DFT results

Q: What does ωB97M-V/SMD//B3LYP-D4 give for hydrolytic Ge–O scission in aqueous acid (H3O⁺) of the Ge(OH)F2-OSiH3 cluster representing the oxide of SiGe (3 extra explicit H2O, [etchant] = 1 M, associative pathway) (remark: this method missed its lab check; probably too high, as the hydronium must stay beside the bond)?
A: The relative Gibbs energy of intermediate 3 (adduct, 25 °C, separated reactants = 0) is 33.6 kJ/mol, the ΔG‡ of TS4 (Ge–O bond scission) measured from the separated reactants at 25 °C is 50.9 kJ/mol and the G(product complex) − G(separated reactants) at 25 °C is 38.1 kJ/mol.

Task: estimate the LC-ωPBE-D3(BJ)/SMD//B3LYP-D4 result for Si–N bond cleavage by F⁻ in the silicon nitride cluster model Si(NH2)2(OH)-NH2 in aqueous solution (3 extra explicit H2O, [etchant] = 1 M, associative pathway) (remark: this method missed its lab check).
Answer: relative Gibbs energy of intermediate 3 (adduct, 25 °C, separated reactants = 0) 39.5 kJ/mol

Task: estimate the r2SCAN-D4/SMD//B3LYP-D4 result for silicon nitride Si-N scission by HF2⁻ with NH4⁺ (aqueous, cluster model SiF3-NHSiH3) (3 extra explicit H2O, [preassociated etchant] = 1 M, associative mechanism) (remark: this method missed its lab check).
Answer: relative Gibbs energy of intermediate 3 (adduct, 25 °C, separated reactants = 0) -61.0 kJ/mol and Gibbs free energy of the fourth transition state (2 H transfers) relative to the separated reactants at 25 °C -48.4 kJ/mol